Simulation summary

| Compound | Symmetry | Theory | Result |
|---|---|---|---|
| CuAl2 | Pnma | r2SCAN | average partial charge on copper by Bader partitioning -2.54 e; average partial charge on aluminum by Bader partitioning 1.27 e |
| F6Li2NaZn | C2/c | r2SCAN | average partial charge on sodium by Bader partitioning 0.90 e; average partial charge on lithium by Bader partitioning 0.91 e; average partial charge on zinc by Bader partitioning 1.74 e; average partial charge on fluorine by Bader partitioning -0.74 e |
| AsCuS4Sn | Imma | r2SCAN | average partial charge on copper by Bader partitioning 0.61 e; average partial charge on tin by Bader partitioning 1.65 e; average partial charge on arsenic by Bader partitioning 0.92 e; average partial charge on sulfur by Bader partitioning -0.80 e |
| Cu2InY | P63/mmc | r2SCAN | average partial charge on yttrium by Bader partitioning 1.65 e; average partial charge on copper by Bader partitioning -0.71 e; average partial charge on indium by Bader partitioning -0.22 e |
| Au7Ca2Sn | P-4m2 | r2SCAN | average partial charge on calcium by Bader partitioning 1.50 e; average partial charge on gold by Bader partitioning -0.53 e; average partial charge on tin by Bader partitioning 0.69 e |
| TiAgIn | Cmcm | r2SCAN | average partial charge on titanium by Bader partitioning 1.00 e; average partial charge on silver by Bader partitioning -0.59 e; average partial charge on indium by Bader partitioning -0.40 e |
| BaPtSn2 | Cmcm | r2SCAN | average partial charge on barium by Bader partitioning 1.25 e; average partial charge on platinum by Bader partitioning -1.37 e; average partial charge on tin by Bader partitioning 0.06 e |
| ytterbium(II) bromide | Pbca | r2SCAN+rVV10 | average partial charge on ytterbium by Bader partitioning 1.56 e; average partial charge on bromine by Bader partitioning -0.78 e |